Q: What does r²SCAN+U give for CrSnVO<sub>6</sub> in P4<sub>2</sub>nm?
A: The calculated smallest valence-to-conduction band separation at the same k-point is 0.79 eV and the calculated SOC-corrected band gap is 0.79 eV.

In the lab, AgInTe2 (I-42d) shows a smallest direct gap of 1.12 eV (300 K, absorption) and a band gap of 0.95 eV (300 K, thermal gap).
Task: estimate the HSE result for chalcopyrite silver indium telluride.
Answer: calculated smallest valence-to-conduction band separation at the same k-point 0.99 eV, calculated SOC-corrected band gap 0.76 eV and calculated min. direct gap (incl. SOC) 0.76 eV